{"compound": "(010)-oriented monoclinic HfO2 between two (001)-oriented TiN electrodes", "system": "Ti atom (bonded to 6 N at 1.90 to 2.33 Å; bonded to the added N; in the electrode's outer plane) at N on O's site (2.1 Å into the monoclinic HfO2(010) from the electrode's outer plane) in a stack", "method": "LAK ΔSCF on r²SCAN geometries", "remark": "atoms' shifts narrowly missed their lab check; one small model of the interface; the stack has a lower, rebuilt form; includes a wider rearrangement of the stack; atoms move off their sites", "core-level Ti 2p binding-energy shift (relative to the same atom without the defect) [eV]": 0.47}
{"compound": "monoclinic ZrO2(010) between TiN(001) electrodes with 5.5 more O per nm²", "system": "Ti atom (bonded to 3 O at 1.91 to 2.05 Å and 3 N at 1.97 to 2.21 Å; bonded to the added N; 0.9 Å outside the electrode's outer plane) at interstitial N (0.7 Å outside the electrode's outer plane) in a stack", "method": "LAK ΔSCF on r²SCAN geometries", "remark": "atoms' shifts narrowly missed their lab check; one small model of the interface; includes a wider rearrangement of the stack", "core-level Ti 2p binding-energy shift (relative to the same atom without the defect) [eV]": -0.13}
{"compound": "anatase titanium dioxide", "space_group": "I41/amd", "system": "substitutional Bi impurity at the Ti site, charge +1, atom: Ti with 6 O at 1.92 to 2.00 Å, 4.9 Å from the defect", "method": "PBEsol ΔSCF on r²SCAN geometries", "remark": "such values missed their lab check, which had only other elements", "core-level Ti 2p binding-energy shift (relative to the perfect crystal) [eV]": 0.08}